DFT results

When InTe (space group C2/m) is calculated with r2SCAN+rVV10, the electron effective mass for density of states calculations is 0.17 m₀, the electron effective mass in the lightest direction is 0.15 m₀, the maximum directional electron effective mass is 0.27 m₀, the interband spacing to the next-higher band at the electron band edge is 0.31 eV, the valence-band DOS effective mass is 1.05 m₀ and the lowest hole effective mass in any crystal direction is 0.23 m₀. Experimentally, InTe (tetragonal, I4/mcm) has an electron mass of 0.09 m_e and a hole mass of 0.26 m_e. When defect chalcopyrite mercury thiogallate is calculated with DFT-r2SCAN, the electron effective mass for density of states calculations is 0.22 m₀, the electron effective mass in the lightest direction is 0.20 m₀, the maximum directional electron effective mass is 0.29 m₀, the interband spacing to the next-higher band at the electron band edge is 1.98 eV, the valence-band DOS effective mass is 3.24 m₀ and the lowest hole effective mass in any crystal direction is 1.13 m₀.